Computed values

clean aluminum (111) surface, ordered monolayer of the carboxylic acid C7H6O2 (R-COOH → RCOO* + ½ H2, R = phenyl), 4.84 × 10¹⁴ molecules/cm², 2 per cell by rev-vdW-DF2 (remark: this kind of calculation missed its lab check) -> SAM thickness (uncoated surface's top atom to molecules' top atom, H atoms excluded) 6.9 angstrom